Calculated properties

LC-ωPBE-D3(BJ)/SMD//B3LYP-D4 run on aqueous reaction of the HF2⁻ ion with HfF3–OSi(OH)3 (a molecular model of hafnium silicate) to cleave the Hf–O linkage, 3 additional explicit waters, etchant concentration 1 mol/L, via initial coordination of the entering group to the metal (remark: this method missed its lab check; includes the metal's uptake of water; the metal may hold too few waters; forms with a further bridge, which can be much lower, were left out) finished: G(TS2) − G(separated reactants) for the Hf–F bond-forming and H-transfer step at 25 °C = -65.4 kJ mol⁻¹, Gibbs free energy of the second intermediate (bond intact, new non-water ligand on the metal) relative to the separated reactants at 25 °C = -116.7 kJ mol⁻¹, G_rel of intermediate 3 (bond intact, new non-H2O ligand on metal, zero at separated reactants, 25 °C) = -124.3 kJ mol⁻¹
PBE0-D3(BJ)/SMD//B3LYP-D4 run on the aqueous cleavage of the Si-O bond of Si(OSiH3)3-OH (a cluster model of SiO2) by water (helped by ethylenediamine), 3 further explicit waters, etchant at 1 mol/L, associative path (remark: this method missed its lab check; in ωB97M-V/SMD it lies below a neighboring minimum, so is no barrier from that side) finished: Gibbs free energy of the second transition state (H transfer) relative to the separated reactants at 25 °C = 34.9 kJ mol⁻¹
ωB97M-V/C-PCM//B3LYP-D4 run on acid hydrolysis of the In–P bond in the InP cluster model In(OH)2(H2O)-PH2 by aqueous H3O⁺, hydrolysis reaction, 6 additional explicit waters, etchant concentration 1 mol/L (remark: this method missed its lab check; no saddle was found, so a constrained structure stands in for it; includes the metal's uptake of water; the metal may hold too few waters) finished: Gibbs energy at 25 °C of the second transition state, where the indium–phosphorus bond breaks, referenced to infinitely separated reactants = -16.7 kJ mol⁻¹
r2SCAN-D4/SMD//B3LYP-D4 run on SiON wet-etch step in which H3PO4 cleaves the Si-O bond of the model cluster Si(OSiH3)2(NH2)-OSiH3 in water, 3 additional explicit H₂O, etchant at 1 mol L⁻¹, associative reaction path (remark: this method missed its lab check; no saddle was found, so a constrained structure stands in for it) finished: Gibbs free energy of TS2 (Si–O bond cleavage with H transfer) relative to the separated reactants at 25 °C = 24.8 kJ mol⁻¹